{"formula": "gallium arsenide", "case": "Li interstitial next to Ga-site Mg (Li_i–Mg_Ga), charge 0, C2v symmetry, local vibrational mode: the 6th highest of 6", "xc": "DFT (r2SCAN)", "remark": "may lie within the host's longitudinal optical band", "harmonic frequency ω [cm^-1]": 295}
{"formula": "α-cristobalite SiO2(101) with a single-silanol density of 4.9 nm⁻²", "case": "band of the torsion of OH bonded to Mo (mixed with the motion of the slab's own bonds; one mode per cell) at the reacting site after the step O-MoCl4* + H2O → O-MoCl3(OH)* + HCl (earlier: MoCl5 binds at O-H and loses Cl as HCl), cell area 1.6 nm²", "xc": "DFT (PBEsol)", "remark": "such values missed their lab check in r2SCAN+rVV10; the product may have lower forms; less sure, as it couples to atoms that were held", "harmonic frequency ω [cm^-1]": 849}
{"formula": "(2×1)-reconstructed Si(100) surface with each dimer atom capped by a single H", "case": "band of the symmetric Ir-O stretch of O bonded to C and Ir (mixed with the C-C stretch of CH3 bonded to C; one mode per cell) at the reacting site after the step Si-H* + Ir(acac)3 → Si-Ir(acac)2* + Hacac, cell area 1.2 nm²", "xc": "rev-vdW-DF2", "remark": "the product may have lower forms", "harmonic frequency ω [cm^-1]": 470}
{"formula": "hydroxylated monoclinic HfO2(-111), with 2.3 terminal OH and 2.3 bridging OH per nm²", "case": "band of the C-C stretch of CH2 bonded to C and Si (mixed with the rock of CH3 bonded to C; wag of CH2 bonded to C and Si; the higher in wavenumber of 2 such; one mode per cell) at the reacting site after the step O-H* + Si(nPr)Cl3 → O-Si(nPr)Cl2* + HCl, 1.3 nm² cell", "xc": "rev-vdW-DF2", "remark": "such values missed their lab check in r2SCAN+rVV10; the product may have lower forms", "harmonic frequency ω [cm^-1]": 1054}
{"formula": "amorphous InGaZnO4 with 6.9 OH per nm²", "case": "band of the bend of OH bonded to Ga and In (the higher in wavenumber of 2 such; one mode per cell) at the reacting site before the step O-GaMe2* + H2O → O-GaMe(OH)* + CH4 (earlier: GaMe3 binds at O-H and loses Me as CH4), 1.2 nm² cell", "xc": "rev-vdW-DF2", "remark": "such values missed their lab check in r2SCAN+rVV10; one small patch, and a learned potential made the glass", "harmonic frequency ω [cm^-1]": 1011}
{"formula": "alpha-alumina", "sg": "R-3c, No. 167", "case": "Al-site Mg next to Al-site C (Mg_Al–C_Al), charge -1, C1 symmetry, local vibrational mode: the highest of 2, mainly a stretch of O-C", "xc": "PBEsol at r2SCAN's lattice", "remark": "its lab check passed, but had no case like this", "harmonic frequency ω [cm^-1]": 1140}
{"formula": "(0001) surface of β-Si3N4 bearing 6.0 NH2 and 6.0 NH per square nanometer", "case": "gain peak (mostly the antisymmetric N-H stretch of weakly hydrogen-bonded NH2 bonded to Hf and Si; the higher in wavenumber of 2 such) in the infrared difference spectrum (after less before, reacting groups only, field normal to the surface, 20 cm-1 line width) of the step N-HfCl2(NH2)* + NH3 → N-HfCl(NH2)2* + HCl (earlier: HfCl4 binds at N-H and loses Cl as HCl, then NH3 replaces the grafted group's Cl with NH2, releasing HCl), cell area 1.5 nm²", "xc": "r2SCAN+rVV10", "remark": "such values missed their lab check in r2SCAN+rVV10; the product may have lower forms", "harmonic frequency ω [cm^-1]": 3599}